Simulation summary

bare wurtzite ZnO(10-10) surface, C atom (in C5H7O2; bonded to O and 2 C; one of 2 alike) of reacted acetylacetone (enol) (split into C5H7O2 (on Zn) and H (on O)), coverage 0.75 per nm² / r²SCAN+rVV10 (remark: other products may be lower) / carbon–oxygen bond length: 1.28 Å / length of the shortest carbon–carbon bond: 1.40 Å / max. C-C bond distance: 1.49 Å / height above the topmost non-hydrogen atom of the adsorbate-free surface: 2.5 Å
bare hexagonal La2O3(0001) surface, C atom (bonded to O and 2 C, and to O of the surface) of intact adsorbed acetylacetone (enol), coverage 0.83 per nm² / r²SCAN+rVV10 (remark: at best metastable, as a reacted form is lower) / carbon–oxygen bond length: 1.43 Å / length of the shortest carbon–carbon bond: 1.51 Å / max. C-C bond distance: 1.52 Å / carbon–oxygen bond distance to the surface: 1.43 Å / height above the topmost non-hydrogen atom of the adsorbate-free surface: 1.7 Å